First-principles data

formula	case	method	remark	Bader atomic charge of Ti [e]	total Bader charge on the ligands [e]	Ti atom outward displacement [angstrom]	shortest Ti-surface bond distance, d_min [angstrom]	number of surface atoms still bonded to the Ti atom
bare anatase TiO2(101)	top Ti atom (originally bonded to 5 O) carrying 4 CH3COO (the surface has 4 H on its O atoms), 1.55 nm² cell	r2SCAN+rVV10	a state may be metastable	2.32	-2.67	2.63	1.66	1